{"compound": "MnPdO4", "space_group": "C2/m, #12", "system": "ultrathin sheet, 2L", "method": "PBEsol+DMFT", "remark": "not the ground state", "computed band gap [eV]": 1.81}
{"compound": "Mg3Sc3Pd2Au", "space_group": "P-62m", "system": "(10-10) surface, 6.2 Å film", "method": "TM", "computed band gap [eV]": 0.00}